the reaction NH2* → NH* + H* on Al/Cu-terminated η2-CuAl(001) (axes b < c < a) was studied in optB88-vdW//rev-vdW-DF2 (remark: the same calculation in rev-vdW-DF2 missed its lab check), where its Ea from the adsorbed reactant equals 1.53 eV.

Within LAK on r2SCAN geometries, 3C-SiC (F-43m) with Be on 6.25% of the Si sites (3.0×10²¹ cm⁻³) (periodic array of neutral dopants, at the undoped r2SCAN lattice, site symmetry -43m, no spin-orbit coupling) (remark: not checked against measurements; another form is close in energy, and other methods may prefer it) is found to have a total magnetization per dopant atom of 0.35 μ_B, a magnetic moment of the beryllium atom of 0.02 μ_B and a magnetic moment on the atoms neighboring Be of 0.13 μ_B.

diffusion of the interstitial O along the coincidence interface of C54 TiSi2(001) with Ru(0001) (matched at 1:3 surface cells, rotated by 29.9°, Ru strained by 2% and 1.4%, with a the shortest axis and c the longest) was studied in r²SCAN (remark: this method missed its lab check; an idealized interface), where its energy change on moving the defect from bulk TiSi2 to the boundary (negative if energetically favourable) equals -0.56 eV.

An O atom (bonded to 2 Si at 1.63 to 1.66 Å with an angle of 142°; 3.4 Å from the defect's centre; 1.0 Å into the amorphous SiO2 from the Si0.5Ge0.5/SiO2 interface at the channel's upper face) at a Si dangling bond (backed by two Si and one Ge) (charge 0; spin moment 1 μB; 0.6 Å into the Si0.5Ge0.5 from the Si0.5Ge0.5/SiO2 interface at the channel's upper face) in a stack of HfO2/SiO2 dielectric stack on the (001) surface of Si0.5Ge0.5 constrained in plane to the Si lattice constant was studied in HSE06 (remark: one small model of the interface; the alloy is an ordered stand-in), where its ground-state O partial charge from intrinsic atomic orbitals equals -0.90 e.

A gold interstitial in ferroelectric lithium niobate (space group R3c, rhombohedral) was studied in r²SCAN (remark: the guest may have taken a host atom's site), where its gold Bader net charge at a total defect charge of +5 equals 1.72 e, its gold Bader net charge at a total defect charge of +3 equals 1.22 e and its gold Bader net charge at a total defect charge of +1 equals 0.54 e.

Within CCSD(T)//ωB97X-D3(BJ), the gas-phase dissociative ionization e⁻ + Mo(NCMe)2 → Mo(NCMe)⁺ (rearranged) + MeCN + 2 e⁻ (NCMe: acetonitrile) (remark: not checked against measurements; a large triples correction) is found to have a reaction threshold energy from thermochemistry at 0 K of 7.43 eV.

Within spin-polarized r2SCAN+rVV10 on geometries relaxed without spin, a ferroelectric o-phase (Pca21) HfO2 (001) layer between two grounded Ti-terminated TiN (111) contacts (8 cation planes thick, rock-salt TiN strained to fit the film, abrupt single-domain model, polarization counted from cubic fluorite, with 1/2 O added for each outermost cation at its top interface, at the bottom electrode) (remark: the same calculation in r2SCAN+rVV10 missed its lab check; includes any change in the interface's bonding) is found to have a switching-induced shift of the electron injection barrier (P away from minus toward the electrode) of -0.28 eV.

An ordered monolayer of the carboxylic acid C12H25NO2 (R-COOH → RCOO* + ½ H2, R = 11-aminoundecyl) on clean Au(111) (grafting density 4.58 molecules/nm², 1 per simulation cell) was studied in rev-vdW-DF2 (remark: not checked against measurements; without the herringbone reconstruction), where its monolayer formation energy per molecule from the uncoated substrate and the vapor (negative values favorable) equals -0.69 eV, its area-normalized reaction energy with respect to the uncoated substrate and the vapor (negative values favorable) equals -3.2 eV/nm² and its substrate workfunction (WF) before SAM deposition equals 5.44 eV.